Calculated properties

compound; symmetry; method; result
MgHfIrZn; F-43m; r2SCAN meta-GGA; "C11 183 GPa; C12 126 GPa; C44 85.1 GPa"
NiGeP₃; #9; r2SCAN meta-GGA; "C44 57.8 GPa; C55 69.4 GPa; C66 65.5 GPa; C15 17.3 GPa; C25 -2.2 GPa; C35 6.9 GPa"
Y₄SrS₅; #12; r2SCAN meta-GGA; "C11 133 GPa; C12 74.3 GPa; C13 50.4 GPa; C22 150 GPa; C23 36.2 GPa; C33 162 GPa"
Rh₃Ni₂V₃; #71; r2SCAN meta-GGA; "C11 336 GPa; C12 205 GPa; C13 183 GPa; C22 295 GPa; C23 183 GPa; C33 320 GPa"
MnP-type nickel monosilicide; #62; r2SCAN meta-GGA; "C44 120 GPa; C55 143 GPa; C66 141 GPa"
Ti₃PtTe₆; #148; r2SCAN meta-GGA; "C11 95.9 GPa; C12 32.2 GPa; C13 37.2 GPa; C33 86.9 GPa; C44 28.9 GPa; C14 -0.6 GPa"
Ta₂Se₉; #2; r2SCAN+rVV10; "C11 45.3 GPa; C12 14.4 GPa; C13 17.7 GPa; C22 35.9 GPa; C23 21.7 GPa; C33 43.8 GPa"
Th3Pd4; R-3; r2SCAN meta-GGA; "C11 128 GPa; C12 94.2 GPa; C13 102 GPa; C33 142 GPa; C44 25.1 GPa; C14 2.3 GPa"
La₃Ga₅O₁₂ (lanthanum gallium garnet); #230; r2SCAN meta-GGA; "C11 264 GPa; C12 109 GPa; C44 75.1 GPa"
In₉Zr₂; #164; r2SCAN meta-GGA; "C11 111 GPa; C12 52.7 GPa; C13 43.9 GPa; C33 73.9 GPa; C44 26.4 GPa; C14 3.8 GPa"
AlY₅Se₄; #87; r2SCAN meta-GGA; "C11 155 GPa; C12 36.2 GPa; C13 21.1 GPa; C33 185 GPa; C44 31.5 GPa; C66 45.0 GPa"
C₂₂H₂₄O₁₆Sm₂; #2; r2SCAN+rVV10; "C24 2.3 GPa; C25 2.4 GPa; C26 -5.2 GPa; C34 12.4 GPa; C35 6.1 GPa; C36 3.1 GPa"